Computed values

PBEsol ΔSCF on r2SCAN+rVV10 geometries predicts that a surface Ru atom (bonded to H and 9 Ru; level with the adsorbate-free surface's top heavy atom) beside intact adsorbed NEt3 on uncovered (0001) face of ruthenium (adsorbate coverage of 0.99 per nm²) (remark: its lab check passed, but had no case like this) has a core-level Ru 3d5/2 binding energy (from the Fermi level, calibrated to one measured line) of 279.69 eV and a core-level Ru 3d5/2 binding-energy shift (relative to the substrate's own line) of -0.30 eV. PBEsol ΔSCF on r2SCAN+rVV10 geometries predicts that a surface Ru atom (bonded to 6 Al and 4 Ru, and to Cl and Nb of the adsorbate; 0.2 Å above the adsorbate-free surface's top heavy atom) beside reacted NbCl5 (split into Cl3Nb (on Al and Ru) and 2 × Cl (on Al and Ru)) on bare, unpassivated (110) RuAl (adsorbate coverage of 1.00 per nm²) (remark: its lab check passed, but had no case like this; its calibration, in a metal, may not carry over; other products may be lower) has a core-level Ru 3d5/2 binding energy (from the Fermi level, calibrated to one measured line) of 279.03 eV.